First-principles data

RPBE run on B interface diffusion at the Rh(111) ∥ Ti(0001) CSL interface, matched at 16:13 surface cells, rotated by 13.9°, Ti strained by 1.6% and 1.6% (remark: the same calculation in r2SCAN missed its lab check; an idealized interface) finished: interstitial B energy relative to the most stable B site there = 0.00 eV